Calculated properties

We ran mBEEF on aluminum-site germanium (next to 2 Al, 6 Co and 4 Ni) in CoNiAl in I4_1md, tetragonal (12.5% Ge-doped) and found that its average DOS within approximately ±0.4 eV of the Fermi level is 0.525 states/eV per atom, its spin polarization near the Fermi level is -19.70 %, its net spin magnetic moment per cell is 12.74 Bohr magnetons and its maximum spin magnetic moment on a single atom is 1.693 Bohr magnetons. We ran HSE03 on a neutral Sc vacancy in Sc3RuRh2Ga3 in P-62m (27-atom cell) and found that its average DOS within approximately ±0.4 eV of the Fermi level is 0.549 states/eV per atom. We ran PBEsol on neutral interstitial sulfur in Cu3PS4 in P-43m, cubic (32-atom supercell) and found that its average DOS within approximately ±0.4 eV of the Fermi level is 0.356 states/eV per atom. When Mn12Si3Ge in Pm-3m, cubic is calculated with HSE06 (remark: doubtful: the run may have ended in a false, metastable or unconverged electronic or spin state), the average DOS within approximately ±0.4 eV of the Fermi level is 0.394 states/eV per atom, the spin polarization near the Fermi level is -68.93 % and the maximum spin magnetic moment on a single atom is 1.391 Bohr magnetons. We ran PBEsol on lanthanum-site yttrium in LaPd2Sb2 in Cmme, orthorhombic (1 in every 6 substituted) and found that its average DOS within approximately ±0.4 eV of the Fermi level is 0.398 states/eV per atom. When Au substituting for Ni (next to 12 Ni) in Fe2Ni5 in R-3m (5% Au) is calculated with r2SCAN, the average DOS within approximately ±0.4 eV of the Fermi level is 0.974 states/eV per atom, the spin polarization near the Fermi level is -70.83 %, the net spin magnetic moment per cell is 36.29 Bohr magnetons and the maximum spin magnetic moment on a single atom is 2.928 Bohr magnetons. We ran GAM on As substituting for Rh in CrRh3 in Pm-3m (1 in 24) (remark: doubtful) and found that its average DOS within approximately ±0.4 eV of the Fermi level is 1.044 states/eV per atom, its spin polarization near the Fermi level is 32.13 % and its maximum spin magnetic moment on a single atom is 2.558 Bohr magnetons. When LaIr3Rh2 in Cmmm, orthorhombic is calculated with optPBE-vdW, the average DOS within approximately ±0.4 eV of the Fermi level is 1.205 states/eV per atom. We ran HSE06 on a neutral aluminum vacancy defect in SrMg6Al2 in P4/mmm, tetragonal (72-atom supercell) and found that its average DOS within approximately ±0.4 eV of the Fermi level is 0.378 states/eV per atom. When Sc2Zn2Sn in C2/m, monoclinic is calculated with r2SCAN, the average DOS within approximately ±0.4 eV of the Fermi level is 0.671 states/eV per atom. We ran PBEsol on V substituting for Ni in B2 NiAl in Pm-3m (1 in 16) and found that its average DOS within approximately ±0.4 eV of the Fermi level is 0.562 states/eV per atom. When a neutral nitrogen vacancy defect (site 1 of 2) in Hf8Al4CN3 in P-3m1, trigonal (48-atom supercell) is calculated with PBEsol, the average DOS within approximately ±0.4 eV of the Fermi level is 0.408 states/eV per atom. When LaCu2Zn2 in I4/mmm, tetragonal is calculated with r2SCAN, the average DOS within approximately ±0.4 eV of the Fermi level is 0.615 states/eV per atom. When In substituting for Ga (4-fold site) in BaAu2Ga2 in P4/nmm (1 in 16) is calculated with BEEF-vdW (remark: doubtful), the average DOS within approximately ±0.4 eV of the Fermi level is 0.566 states/eV per atom. When a neutral carbon vacancy defect (site 2 of 2) in Si2CGe in Pmc2_1, orthorhombic (32-atom supercell) is calculated with r²SCAN+SOC, the average DOS within approximately ±0.4 eV of the Fermi level is 0.149 states/eV per atom. When Mo substituting for Ta in TaCuGa2 in P4/mmm (1 in 8) is calculated with HSE06, the average DOS within approximately ±0.4 eV of the Fermi level is 0.189 states/eV per atom. We ran HSE12s on neutral aluminum on the tin site in La9AlSn2 in P4/mmm, tetragonal (24-atom supercell) and found that its average DOS within approximately ±0.4 eV of the Fermi level is 0.995 states/eV per atom. We ran r²SCAN+D3(BJ) on AlB2-type NbB2 and found that its average DOS within approximately ±0.4 eV of the Fermi level is 0.323 states/eV per atom. We ran optPBE-vdW on Rh4ScSn7 in Imma, orthorhombic (middle dopant pair) and found that its average DOS within approximately ±0.4 eV of the Fermi level is 0.455 states/eV per atom. We ran r²SCAN+rVV10 on MoN in P6_3/mmc, hexagonal and found that its average DOS within approximately ±0.4 eV of the Fermi level is 0.390 states/eV per atom. We ran r2SCAN on Pt2Cu4Al9 in R3 and found that its average DOS within approximately ±0.4 eV of the Fermi level is 0.220 states/eV per atom. When tin-site silicon in ScZr3Sn2 in P-4m2, tetragonal (1 in every 8 substituted) is calculated with r²SCAN+SOC, the average DOS within approximately ±0.4 eV of the Fermi level is 0.804 states/eV per atom. We ran HSE06 on Ag6InSb in P4/mmm, tetragonal and found that its average DOS within approximately ±0.4 eV of the Fermi level is 0.233 states/eV per atom. When indium-site lead (3-fold site) in In2S in R-3m, rhombohedral (1 in every 16 substituted) is calculated with r²SCAN+SOC, the average DOS within approximately ±0.4 eV of the Fermi level is 0.323 states/eV per atom.